Simulation summary

We ran HSE06-D3(BJ)//r2SCAN+rVV10 with a ωB97M-V cluster correction on the reaction O-WCl4* + H2O2 → O-WCl3(OOH)* + HCl (co-reactant's ligand exchange; following O-H* + WCl5 → O-WCl4* + HCl; the grafted W is bonded to one O and one OH of the surface) on α-cristobalite SiO2(101) with 4.9 single silanols per nm² (1.63 nm² cell) (remark: r2SCAN+rVV10 missed its lab check on barriers; a lower path may exist; the saddle may be that of another motion) and found that its activation barrier relative to the adsorbed state is 1.24 eV, its E_TS − E(separated reactants) is 0.07 eV, its E_b,rev from an intermediate state is 0.33 eV and its overall kinetic barrier for reaction and desorption (largest cumulative climb between any state and a later one) is 1.24 eV.